{"compound": "Ba₂EuCaMg₂", "space_group": "I4/mmm", "method": "DFT (r2SCAN)", "remark": "not the ground state", "magnetic moment [μB/atom]": 1.29}